DFT results

Calculations on the band of the O-H stretch of hydrogen-bonded OH bonded to Si (the higher in wavenumber of 2 such; one mode per cell) at the reacting site after the step O-H* + SiMe2(NMe2)2 → O-SiMe(NMe2)2* + CH4 on α-cristobalite SiO2(101) slab bearing 4.9 single silanols (≡Si-OH) per square nanometer of surface (computational cell 1.6 nm² in area) with r2SCAN+rVV10 (remark: such values missed their lab check in r2SCAN+rVV10; the product may have lower forms; rough for a hydrogen-bonded group) yield a ν_anh (Morse estimate) of 3377 cm-1.

With r2SCAN+rVV10, we obtain for the band of the symmetric N-H stretch of weakly hydrogen-bonded NH2 bonded to Si (one mode per cell) at the reacting site after the step N-H* + SiMe3Cl → N-SiMe2Cl* + CH4 on β-Si3N4(0001) with 6.0 NH2 and 6.0 NH per nm² (1.5 nm² cell) (remark: such values missed their lab check in r2SCAN+rVV10; the product may have lower forms; rough for a hydrogen-bonded group) a ν_anh (Morse estimate) of 3331 cm-1.